Calculated properties

compound & symmetry & functional & result & expt. \\
\hline
orthorhombic dibismuth triselenide & Pnma & HSE06 & calculated least direct gap 1.53 eV & Bi2Se3 (tetradymite type, R-3m): band gap = 0.28 eV \\
Bi$_2$HfO$_4$F$_2$ & I4/mmm & HSE06 & calculated least direct gap 4.57 eV; density 9.78 g/cm³; energy above competing phases 35 meV/atom & - \\
Au1 Br2 Cl1 Cs1 & I4/mmm & HSE06 & calculated least direct gap 0.80 eV & - \\
rubidium indium selenide & I4/mcm & HSE06 & calculated least direct gap 2.72 eV & - \\
CsKFe$_4$O$_7$ (cesium potassium iron oxide) & P312 & HSE06 & calculated least direct gap 3.37 eV; density 5.02 g/cm³ & - \\
Rb$_2$KYF$_6$ (rubidium potassium yttrium fluoride) & R$\bar{3}$ & HSE06 & calculated least direct gap 8.62 eV & - \\
BaYFe2O5 & Pmma & r2SCAN & calculated least direct gap 0.46 eV & - \\
Pd$_2$TeO$_6$ & P312 & HSE06 & calculated least direct gap 2.46 eV; density 6.86 g/cm³ & - \\
CaMg$_2$As$_2$ (calcium magnesium arsenide) & P$\bar{3}$m1 & r2SCAN+rVV10 & calculated least direct gap 2.35 eV & - \\
Ba$_2$HfGeO$_6$ & Fm$\bar{3}$m & HSE06 & calculated least direct gap 5.88 eV & - \\
SrCd$_2$I$_6$ (strontium cadmium iodide) & P$\bar{3}$m1 & HSE06 & calculated least direct gap 3.52 eV & - \\
hafnium titanate & Cmmm & r2SCANh & calculated least direct gap 3.59 eV; density 7.05 g/cm³ & HfTiO4 (Pbcn): density = 7.21 g/cm³ \\